DFT results

HSE06 predicts that a Ga vacancy near the HfO2/GaN(0001) interface (0.9 Å inside GaN from its Ga-polar (0001) interface with HfO2 (interface 1), bonded to 3 N and 1 O) (remark: one site in one model; a metastable level; includes a wider rearrangement of the stack; this method missed its lab check; includes rebonding) has a vertical level above valence band of GaN (charge 0 to -1) of 3.81 eV, a relaxation energy after the vertical transition (charge 0 to -1) of 2.34 eV, a vertical level above valence band of GaN (charge -1 to 0) of 0.33 eV, a relaxation energy after the vertical transition (charge -1 to 0) of 1.14 eV and a mass-weighted displacement ΔQ between the charge states (0/-1) of 35.6 amu^½ Å.
HSE06 gives N_O near the Al2O3/GaN(0001) interface (a-Al2O3/GaN(000-1) N-face, interface 2, 4.6 Å into the a-Al2O3, site bonded to 3 Al) (remark: one site in one model; this method missed its lab check; includes rebonding) a vertical level above valence band of GaN (charge +1 to 0) of 2.61 eV, a relaxation energy after the vertical transition (charge +1 to 0) of 1.64 eV and a mass-weighted displacement ΔQ between the charge states (+1/0) of 5.1 amu^½ Å.